{"formula": "Ga3AlPN3", "sg": "Pm, monoclinic", "case": "uniaxially strained by -0.8% along [100]", "xc": "SevenNet-0 (machine-learned potential)", "mean atomic volume [A^3/atom]": 13.4}
{"formula": "Sr4BiAs", "sg": "Cmcm", "xc": "r2SCAN", "mean atomic volume [A^3/atom]": 36.4}